{"compound": "Sn4S5", "space_group": "No. 87", "system": "(001) facet, t_film = 11.1 Å", "method": "LDA", "remark": "doubtful: it includes the strain energy of another functional's geometry", "surface energy per unit area [J m-2]": 0.34}
{"compound": "Zr2S", "space_group": "No. 164", "system": "(11-20) facet, t_film = 3.5 Å", "method": "r2SCAN", "surface energy per unit area [J m-2]": 1.69}